Within r²SCAN+rVV10, SrYBi (space group I4/mmm) is found to have an average QTAIM charge of Sr of 1.32 e, an average QTAIM charge of Y of 0.75 e and an average QTAIM charge of Bi of -2.07 e.
Within HSE06 hybrid DFT, orthorhombic BBr$_{3}$Cs (space group Pnnm) is found to have a calculated minimum direct band gap of 5.41 eV and a calculated band gap including spin-orbit coupling of 5.29 eV.